| crystal | system | functional | minimum P-Al distance between adsorbate P and surface Al [Å] | largest P-H bond length change, adsorbed minus free molecule [Å] |
|---|---|---|---|---|
| PH3 adsorbed on hydroxylated α-Al2O3(1-102), with 4.1 terminal OH and 4.1 bridging OH per nm² | coverage 0.82 per nm², intact | r2SCAN+rVV10 | 2.52 | -0.018 |